Calculations on the W adatom on freestanding monolayer 2H-WSe2 under 4% biaxial tensile strain with r2SCAN+rVV10 (remark: the adatom has sunk in, nearly as a split interstitial; the same atoms are lower as another defect; not checked against measurements) yield a formation energy when neutral (from bcc W) of 5.39 eV, a formation energy when neutral (W-rich) of 5.39 eV and a formation energy when neutral (Se-rich) of 6.88 eV. Calculations on ruthenium atom replacing tellurium in a free-standing 2H-MoTe2 monolayer with r2SCAN+rVV10 (remark: not checked against measurements) yield a formation energy when neutral (from hcp Ru and solid Te) of 3.69 eV.